r2SCAN, with faces that a learned potential relaxed and DFT didn't gives Li2NiF4 (Cmmm) a formation energy of a 5 nm nanoparticle from MLIP-relaxed slabs (no DFT relaxation) of -2.692 eV atom⁻¹.

r2SCAN+rVV10, with faces that a learned potential relaxed and DFT didn't predicts that ScTiSb (Cmcm) has a formation energy of a 5 nm nanoparticle from MLIP-relaxed slabs (no DFT relaxation) of -0.580 eV atom⁻¹.